Computed values

compound, symmetry, system, theory, remark, result
NbLiCl6, R-3, substitutional Mg on the Li site (Mg_{Li}), r2SCAN+rVV10 with HSE06 band edges, "further charges may be stable; The perfect crystal gains by a distortion that a defect or a carrier set off in another calculation, so it is probably unstable at 0 K, and these numbers are for the undistorted form", E(+1/0) - E_VBM 2.62 eV; E_CBM - E(+1/0) 0.51 eV
BaCu6Ge2S8, Pbcm, "V on Cu's site, site 8e at 0.05 0.0 0.63", HSE06 hybrid DFT, -, E(+2/+1) - E_VBM 0.02 eV; E_CBM - E(+2/+1) 2.06 eV; E(+1/0) - E_VBM 1.70 eV; E_CBM - E(+1/0) 0.39 eV; E(0/-1) - E_VBM 1.82 eV; E_CBM - E(0/-1) 0.27 eV
α-quartz SiO2, P3221, B on Si's site, HSE06 hybrid DFT, further charges may be stable, E(+2/0) - E_VBM 0.48 eV; E_CBM - E(+2/0) 7.33 eV; E(0/-1) - E_VBM 1.80 eV; E_CBM - E(0/-1) 6.01 eV
zinc-blende GaAs, F-43m, Sn on Ga's site next to a vacancy of As, r2SCAN meta-GGA, Sn_Ga–v_As can rearrange into a lower defect, E(+2/0) - E_VBM 0.41 eV
Cd2HgTe3, Cmc21, "substitutional N on the Te site (N_{Te}), site multiplicity 8, Wyckoff letter b, coordinates 0.17, 0.33, 0.87", HSE06 hybrid DFT, -, E(0/-1) - E_VBM 0.04 eV; E_CBM - E(0/-1) 1.02 eV
HgCu2GeSe2S2, C2, substitutional Pm on the Hg site (Pm_{Hg}), r2SCAN with HSE06 band edges, 4f levels left out, E(+1/0) - E_VBM 0.75 eV; E_CBM - E(+1/0) 0.01 eV
HfS2, Fd-3m, P on S's site, DD-RSH-CAM, further charges may be stable, E(+3/-1) - E_VBM 1.02 eV; E_CBM - E(+3/-1) 0.65 eV
bulk Janus 2H-MoSeS, -, missing Mo atom (v_{Mo}), HSE06 hybrid DFT, -, E(0/-1) - E_VBM 0.40 eV; E_CBM - E(0/-1) 0.96 eV; E(-1/-2) - E_VBM 1.06 eV; E_CBM - E(-1/-2) 0.30 eV
m-HfO2, -, S–Cu defect pair (S_{O}–Cu_{i}), r2SCAN meta-GGA, the host may rearrange around S_O–Cu_i(+8); S_O–Cu_i(+8) may not be converged; S_O–Cu_i(+7) may not be converged; the host may rearrange around S_O–Cu_i(+7); a level of S_O–Cu_i may be missing, E(+8/+7) - E_VBM -0.28 eV
Al2ZnTe4, I-4, antisite Al on the Zn sublattice (Al_{Zn}), DD-RSH-CAM, -, E(+1/-1) - E_VBM 2.28 eV; E_CBM - E(+1/-1) 0.42 eV
hexagonal La2O3, P-3m1, Al on La's site next to Zr on La's site, PBE0, -, E(+1/-1) - E_VBM 5.06 eV
BaGeSiS4, P21/m, substitutional As on the Ge site (As_{Ge}), HSE06 hybrid DFT, further charges may be stable, E(+1/-1) - E_VBM 2.01 eV; E_CBM - E(+1/-1) 1.39 eV